Calculated properties

## GaPbIO6 (space group P312), (11-20) surface, t_film = 7.8 Å
HSEsol results
CBM depth below vacuum: 4.63 eV

## ordered Cd0.75Hg0.25Te (space group P3m1), neutral Cd-site vacancy (VCd) (site 3 of 3), 32 atoms per supercell, pure elements as reference
PBEsol results
defect formation energy: 2.36 eV

## AuCu4In (space group F-43m), Pb substituting for In, 1 in 4
LDA results
near-Fermi-level density of states (DOS, window half-width ≈ 0.4 eV): 0.344 states/eV per atom

## Y3PdIn5 (space group P31m), neutral Y-site vacancy (VY), 27-atom simulation cell
PBEsol results
near-Fermi-level density of states (DOS, window half-width ≈ 0.4 eV): 0.440 states/eV per atom

## Ti2Pt (space group I4/mmm), (100) surface, t_film = 11.0 Å
MS-PBEl results
calculated VBM–CBM gap: 0.00 eV

## Mg3ZnGe2O8 (space group R-3m), Sb atom occupying a Ge lattice site (SbGe), 1-in-4 replacement
mBJ results
net spin magnetic moment per cell: 1 Bohr magnetons
largest atomic spin magnetic moment: 0.218 Bohr magnetons

## CoVS3 (space group P21/m), (100) surface, t_film = 11.6 Å
PBEsol results
remark: doubtful: the average over energy may be far from the value at the Fermi level itself, and can even change the other way
near-Fermi-level density of states (DOS, window half-width ≈ 0.2 eV): 0.660 states/eV per atom

## CdSb2O6 (space group P-31m), Sn substituting for Sb, 1 in 6
PBEsol results
ΔE_sub: 1.60 eV